Calculated properties

Ni(CH3CH(CH2)CH3)Cl adsorbed on Al-terminated NiAl(100) by rev-vdW-DF2 → internal Ni-Cl bond length of the adsorbate 2.37 Å